Within DD-r²SCAN, a Fe(i) center in 4H-SiC (M_tot = 3 μ_B at q = +1, M_tot = 2 μ_B at q = 0, metastable state at q = +1) (remark: such values missed their lab check) is found to have a relaxation energy (charge +1, from the geometry of charge 0) of 0.39 eV, a Huang Rhys factor (charge +1, from the geometry of charge 0) of 5.6, an effective phonon energy (charge +1, along the +1/0 configuration coordinate) of 61 meV, a relaxation energy (charge 0, from the geometry of charge +1) of 0.38 eV, a Huang Rhys factor (charge 0, from the geometry of charge +1) of 5.4 and an effective phonon energy (charge 0, along the +1/0 configuration coordinate) of 63 meV.
A Si(i) center in α-quartz SiO2 in P3221, no. 154 (M_tot = 0 μ_B at q = +2, M_tot = 1 μ_B at q = +1, metastable state at q = +1) was studied in DD-r²SCAN (remark: such values missed their lab check), where its relaxation energy (charge +2, from the geometry of charge +1) equals 1.43 eV and its relaxation energy (charge +1, from the geometry of charge +2) equals 2.12 eV.
Within DFT-r2SCAN, a N(i) center in monoclinic HfO2 in P21/c, no. 14 (net magnetization 0 μB (q = -1), 1 μB (q = -2)) (remark: one charge is never the lowest (negative U); such values missed their lab check) is found to have a relaxation energy (charge -1, from the geometry of charge -2) of 2.64 eV.
A vacancy of N in β-Si3N4 in P63/m (on the N site with 3 Si neighbours at a mean 1.73 Å, net spin 0 μB at charge +3 and 1 μB at charge +2) was studied in DD-r²SCAN (remark: one charge is never the lowest (negative U); such values missed their lab check), where its relaxation energy (charge +3, from the geometry of charge +2) equals 1.79 eV, its Huang Rhys factor (charge +3, from the geometry of charge +2) equals 54, its effective phonon energy (charge +3, along the +3/+2 configuration coordinate) equals 30 meV, its relaxation energy (charge +2, from the geometry of charge +3) equals 2.02 eV, its Huang Rhys factor (charge +2, from the geometry of charge +3) equals 50 and its effective phonon energy (charge +2, along the +3/+2 configuration coordinate) equals 37 meV.
Within DFT-HSE06, an O(i) center in wurtzite GaN in P63mc, no. 186 (net magnetization 1 μB (q = +1), 0 μB (q = 0)) (remark: the same atoms are lower as another defect; such values missed their lab check) is found to have a relaxation energy (charge +1, from the geometry of charge 0) of 1.27 eV, a Huang Rhys factor (charge +1, from the geometry of charge 0) of 41, an effective phonon energy (charge +1, along the +1/0 configuration coordinate) of 29 meV, a relaxation energy (charge 0, from the geometry of charge +1) of 0.95 eV, a Huang Rhys factor (charge 0, from the geometry of charge +1) of 25 and an effective phonon energy (charge 0, along the +1/0 configuration coordinate) of 35 meV.
Within DFT-r2SCAN, the V(O)–Al(Ga) complex in monoclinic InGaZnO4 (indium gallium zinc oxide) in P2/m, no. 10 (cations ordered, O site, first shell of 1 Ga + 3 In with mean distance 2.15 Å, m_tot = 1 μB at q = +1 and 0 μB at q = 0, metastable (not lowest-energy) state at q = 0) (remark: one charge is never the lowest (negative U); the pair isn't bound at some charges; one charge would lose its carrier to a band; from an extrapolated curve; such values missed their lab check) is found to have a relaxation energy (charge 0, from the geometry of charge +1) of 0.56 eV and a Huang Rhys factor (charge 0, from the geometry of charge +1) of 21.
The C(Si)–Au(Si) complex in diamond cubic Si in Fd-3m, no. 227 (net magnetization 0 μB (q = +1), 1 μB (q = 0)) was studied in HISS (remark: such values missed their lab check), where its relaxation energy (charge +1, from the geometry of charge 0) equals 0.12 eV, its Huang Rhys factor (charge +1, from the geometry of charge 0) equals 5.8, its effective phonon energy (charge +1, along the +1/0 configuration coordinate) equals 21 meV, its relaxation energy (charge 0, from the geometry of charge +1) equals 0.13 eV, its Huang Rhys factor (charge 0, from the geometry of charge +1) equals 6.0 and its effective phonon energy (charge 0, along the +1/0 configuration coordinate) equals 21 meV.